{"formula": "Ba2SrSn3O9", "sg": "Cmmm, No. 65", "xc": "MACE-MPA-0 (machine-learned potential)", "lowest optical phonon at the zone centre (negative if imaginary) [cm⁻¹]": 45.63}
{"formula": "ZrSnTe4", "sg": "P-3m1, No. 164", "xc": "rVV10", "lowest optical phonon at the zone centre (negative if imaginary) [cm⁻¹]": 18.73}
{"formula": "HfTiCr2N4", "sg": "P2/m, No. 10", "xc": "SevenNet-l3i5 (machine-learned potential)", "lowest optical phonon at the zone centre (negative if imaginary) [cm⁻¹]": -77.70}
{"formula": "hexagonal cobalt(II) sulfide", "xc": "PET-OMat-S (machine-learned potential)", "lowest optical phonon at the zone centre (negative if imaginary) [cm⁻¹]": 79.99}
{"formula": "LiNa2CuSe2", "sg": "P-6m2, No. 187", "xc": "PBEsol", "lowest optical phonon at the zone centre (negative if imaginary) [cm⁻¹]": 62.48}
{"formula": "W2S3Se", "sg": "Pmm2, No. 25", "case": "under uniaxial strain of +2% in the [001] direction, other dimensions fixed", "xc": "GFN1-xTB (tight binding)", "lowest optical phonon at the zone centre (negative if imaginary) [cm⁻¹]": 21.86}
{"formula": "Pb2Pd", "sg": "I4/mmm, No. 139", "xc": "PBE+D3(BJ)", "remark": "doubtful: differences from other cells or methods may come from unequal k-meshes, smearings or other settings", "lowest optical phonon at the zone centre (negative if imaginary) [cm⁻¹]": 50.95}
{"formula": "GeSi2O6", "sg": "C2, No. 5", "case": "+1% [001] uniaxial strain", "xc": "rigid-ion Morse (force field)", "lowest optical phonon at the zone centre (negative if imaginary) [cm⁻¹]": 138.5}
{"formula": "Na3AuO2", "sg": "R-3c, No. 167", "xc": "MACE-MPA-0+D3(BJ) (machine-learned potential)", "lowest optical phonon at the zone centre (negative if imaginary) [cm⁻¹]": 58.89}
{"formula": "pyrite-type PtBi2", "sg": "Pa-3", "xc": "PBEsol", "lowest optical phonon at the zone centre (negative if imaginary) [cm⁻¹]": 41.45}
{"formula": "AlInGa2O6", "sg": "Cm, No. 8", "xc": "MACE-MPA-0 (machine-learned potential)", "lowest optical phonon at the zone centre (negative if imaginary) [cm⁻¹]": 82.47}
{"formula": "S", "sg": "P3121", "xc": "PBE+SOC", "lowest optical phonon at the zone centre (negative if imaginary) [cm⁻¹]": 46.78}
{"formula": "YSc2InN4", "sg": "P2/m, No. 10", "xc": "PBEsol", "lowest optical phonon at the zone centre (negative if imaginary) [cm⁻¹]": 114.2}
{"formula": "La2AlGaS6", "sg": "P4/mmm", "xc": "MACE-MPA-0 (machine-learned potential)", "lowest optical phonon at the zone centre (negative if imaginary) [cm⁻¹]": -107.2}
{"formula": "B2 MgAg", "case": "+3% [110] uniaxial strain", "xc": "PBE", "lowest optical phonon at the zone centre (negative if imaginary) [cm⁻¹]": 179.7}
{"formula": "rock-salt SrSe", "sg": "Fm-3m", "case": "+1.2% uniaxial strain along [001]", "experimental value": "unstrained SrSe (Fm-3m): electronic permittivity 4.24, refractive index 2.22 (at 589 nm)", "xc": "PBEsol", "lowest optical phonon at the zone centre (negative if imaginary) [cm⁻¹]": 124.1, "mean electronic relative permittivity": 5.380, "long-wavelength refractive index (mean over directions)": 2.319, "birefringence (extraordinary less ordinary index)": -0.006}
{"formula": "hcp ruthenium", "sg": "P63/mmc, No. 194", "case": "+1% biaxial (0001) strain at constant perpendicular cell length", "xc": "EAM (force field)", "lowest optical phonon at the zone centre (negative if imaginary) [cm⁻¹]": 176.6}
{"formula": "cuprous oxide", "sg": "Pn-3m, No. 224", "case": "+3% [111] uniaxial strain", "xc": "rigid-ion Morse (force field)", "lowest optical phonon at the zone centre (negative if imaginary) [cm⁻¹]": -28.67}
{"formula": "AlBN2", "sg": "P-4m2, No. 115", "case": "+3.6% shear, axes [100] and [001]", "xc": "LDA", "lowest optical phonon at the zone centre (negative if imaginary) [cm⁻¹]": 434.8}
{"formula": "Pb5S2Se3", "sg": "R-3m, No. 166", "xc": "PET-OMat-S (machine-learned potential)", "lowest optical phonon at the zone centre (negative if imaginary) [cm⁻¹]": 26.99}
{"formula": "Mg4GeHfO8", "sg": "P3m1, No. 156", "xc": "SevenNet-0 (machine-learned potential)", "lowest optical phonon at the zone centre (negative if imaginary) [cm⁻¹]": 24.84}
{"formula": "Mn2SSe", "sg": "R-3m, No. 166", "case": "+4.5% biaxial (0001) strain at constant perpendicular cell length", "xc": "SevenNet-0 (machine-learned potential)", "lowest optical phonon at the zone centre (negative if imaginary) [cm⁻¹]": 93.85}
{"formula": "GaAlAs2", "sg": "P-3m1", "xc": "PBEsol", "lowest optical phonon at the zone centre (negative if imaginary) [cm⁻¹]": 105.2}
{"formula": "Pt2Mo-type VNi2", "xc": "PET-OMAD-S (machine-learned potential)", "lowest optical phonon at the zone centre (negative if imaginary) [cm⁻¹]": 186.6}
{"formula": "Mg3CdO4", "sg": "Pm-3m, No. 221", "case": "biaxial ε_∥ = +2%, (001) plane", "xc": "PBEsol", "lowest optical phonon at the zone centre (negative if imaginary) [cm⁻¹]": 125.2, "mean electronic relative permittivity": 4.009, "long-wavelength refractive index (mean over directions)": 2.002, "birefringence (extraordinary less ordinary index)": -0.016}
{"formula": "PtCoAl2", "sg": "P4/mmm, No. 123", "xc": "PBEsol", "lowest optical phonon at the zone centre (negative if imaginary) [cm⁻¹]": 126.8}
{"formula": "Sn3SiS8", "sg": "Immm", "xc": "MACE-MPA-0 (machine-learned potential)", "lowest optical phonon at the zone centre (negative if imaginary) [cm⁻¹]": -238.7}
{"formula": "Al5P2As3", "sg": "R3m", "xc": "GFN1-xTB (tight binding)", "lowest optical phonon at the zone centre (negative if imaginary) [cm⁻¹]": 41.09}
{"formula": "ScAlN2", "sg": "R-3m, No. 166", "xc": "r²SCAN", "lowest optical phonon at the zone centre (negative if imaginary) [cm⁻¹]": 173.8}
{"formula": "GaAl5N6", "sg": "R3", "xc": "SevenNet-l3i5+D3(BJ) (machine-learned potential)", "lowest optical phonon at the zone centre (negative if imaginary) [cm⁻¹]": 198.2}
{"formula": "CaMgCl4", "sg": "C2/m, No. 12", "case": "+2% [010] uniaxial strain", "xc": "PET-OMAD-S+D3(BJ) (machine-learned potential)", "lowest optical phonon at the zone centre (negative if imaginary) [cm⁻¹]": 73.88}
{"formula": "In3PAs2", "sg": "I-4m2, No. 119", "case": "biaxial ε_∥ = +3%, (001) plane", "xc": "GFN1-xTB (tight binding)", "lowest optical phonon at the zone centre (negative if imaginary) [cm⁻¹]": 30.62}